Calculated properties

r2SCAN+rVV10 predicts that PtV2Te6 (C2/m) has a mean net atomic charge of Pt from Bader analysis of -0.42 e, a mean net atomic charge of V from Bader analysis of 1.12 e and a mean net atomic charge of Te from Bader analysis of -0.30 e.
r2SCAN predicts that LaScMgGe2 (I-4m2) has a mean net atomic charge of La from Bader analysis of 1.42 e, a mean net atomic charge of Sc from Bader analysis of 1.37 e, a mean net atomic charge of Mg from Bader analysis of 1.47 e and a mean net atomic charge of Ge from Bader analysis of -2.13 e.
r2SCAN gives Ba5Ge2Bi (I4/mcm) a mean net atomic charge of Ba from Bader analysis of 1.10 e, a mean net atomic charge of Ge from Bader analysis of -1.69 e and a mean net atomic charge of Bi from Bader analysis of -1.93 e.
r2SCAN+rVV10 predicts that C9H13ClCuN2O3 (P21) has a mean net atomic charge of N from Bader analysis of -1.32 e, a mean net atomic charge of H from Bader analysis of 0.20 e, a mean net atomic charge of Cu from Bader analysis of 1.09 e, a mean net atomic charge of C from Bader analysis of 0.37 e, a mean net atomic charge of O from Bader analysis of -1.24 e and a mean net atomic charge of Cl from Bader analysis of -0.67 e.
r2SCAN+rVV10 predicts that KFeUSe3 (Cmcm) has a mean net atomic charge of K from Bader analysis of 0.82 e, a mean net atomic charge of Fe from Bader analysis of 0.67 e, a mean net atomic charge of U from Bader analysis of 1.83 e and a mean net atomic charge of Se from Bader analysis of -1.11 e.
r2SCAN predicts that Cu14AlSi (Amm2) has a mean net atomic charge of Cu from Bader analysis of -0.10 e, a mean net atomic charge of Al from Bader analysis of 1.79 e and a mean net atomic charge of Si from Bader analysis of -0.40 e.
r2SCAN+rVV10 gives Cs2CeCu2Se4 (C2/m) a mean net atomic charge of Cs from Bader analysis of 0.77 e, a mean net atomic charge of Ce from Bader analysis of 1.81 e, a mean net atomic charge of Cu from Bader analysis of 0.38 e and a mean net atomic charge of Se from Bader analysis of -1.03 e.
r2SCAN predicts that lithium hexafluorotitanate (P42/mnm) has a mean net atomic charge of Li from Bader analysis of 0.92 e, a mean net atomic charge of Ti from Bader analysis of 2.56 e and a mean net atomic charge of F from Bader analysis of -0.73 e.
r2SCAN predicts that Pd3PtAl4 (R3) has a mean net atomic charge of Pd from Bader analysis of -1.72 e, a mean net atomic charge of Pt from Bader analysis of -2.64 e and a mean net atomic charge of Al from Bader analysis of 1.95 e.
r2SCAN+U+rVV10 gives Ag5NiCl12 (C2/m) a mean net atomic charge of Ag from Bader analysis of 0.84 e, a mean net atomic charge of Ni from Bader analysis of 1.17 e and a mean net atomic charge of Cl from Bader analysis of -0.45 e.
r2SCAN+rVV10 gives NiMnFeS3 (P21/m) a mean net atomic charge of Ni from Bader analysis of 0.40 e, a mean net atomic charge of Mn from Bader analysis of 1.14 e, a mean net atomic charge of Fe from Bader analysis of 0.91 e and a mean net atomic charge of S from Bader analysis of -0.82 e.
r2SCAN+rVV10 predicts that AlSbI6 (C2/m) has a mean net atomic charge of Al from Bader analysis of 2.18 e, a mean net atomic charge of Sb from Bader analysis of 1.01 e and a mean net atomic charge of I from Bader analysis of -0.53 e.
r2SCAN gives La3Ni2Pt13 (P6/mmm) a mean net atomic charge of La from Bader analysis of 1.78 e, a mean net atomic charge of Ni from Bader analysis of 0.16 e and a mean net atomic charge of Pt from Bader analysis of -0.43 e.
r2SCAN+rVV10 gives SrSb3Te6 (P21/m) a mean net atomic charge of Sr from Bader analysis of 1.44 e, a mean net atomic charge of Sb from Bader analysis of 0.63 e and a mean net atomic charge of Te from Bader analysis of -0.56 e.
r2SCAN predicts that Ba8In2Sn (C2/m) has a mean net atomic charge of Ba from Bader analysis of 0.89 e, a mean net atomic charge of In from Bader analysis of -2.34 e and a mean net atomic charge of Sn from Bader analysis of -2.42 e.
r2SCAN+rVV10 predicts that Na2SrThS4 (P2/m) has a mean net atomic charge of Na from Bader analysis of 0.87 e, a mean net atomic charge of Sr from Bader analysis of 1.51 e, a mean net atomic charge of Th from Bader analysis of 2.36 e and a mean net atomic charge of S from Bader analysis of -1.40 e.